{"formula": "(101)-oriented alpha-cristobalite SiO₂ with 4.9 Q3 Si-OH surface sites per nm²", "case": "band of the Si-O stretch of OH bonded to Si (mixed with the motion of the slab's own bonds; 2 modes per cell) at the reacting site before the step O-HfI3* + H → O-HfI2* + HI (earlier: HfI4 binds at O-H and loses I as HI), computational cell 1.6 nm² in area", "xc": "rev-vdW-DF2", "mean length of the stretching bonds [Å]": 1.640}